First-principles data

## Y2Cu5Bi in Amm2
DFT (r2SCAN) results
energy of formation: -0.22 eV/atom

## LaPt2B in P6222
DFT (r2SCAN) results
energy of formation: -1.01 eV/atom

## CoHf2Se6 in P-3m1
r2SCAN+rVV10 results
energy of formation: -1.10 eV/atom

## rhombohedral ZrNb2CrFe4 in R3m
DFT (r2SCAN) results
energy of formation: 0.00 eV/atom

## Sr2Co2ScN3 in Pmc21
DFT (r2SCAN) results
energy of formation: -0.90 eV/atom

## rhombohedral AlGeSe in R-3m
r2SCAN+rVV10 results
energy of formation: -0.57 eV/atom

## tetragonal Th11Os14Ta4B2O20 in P4/mmm
DFT (r2SCAN) results
energy of formation: -2.56 eV/atom

## monoclinic NaCuNi3O8 in P2_1/m
r2SCAN+U results
energy of formation: -0.88 eV/atom

## tetragonal Sr3Al4P2 in P-4m2, without spin polarization
DFT (r2SCAN) results
energy of formation: -0.70 eV/atom

## trigonal Sn2MoTe5 in P-3m1
r2SCAN+rVV10 results
energy of formation: -0.14 eV/atom

## monoclinic Al4GeO8 in P2_1/c
hybrid DFT (HSE06) results
energy of formation: -2.79 eV/atom

## tetragonal TiTa2Fe4IrSn3 in I-4m2
DFT (r2SCAN) results
energy of formation: -0.15 eV/atom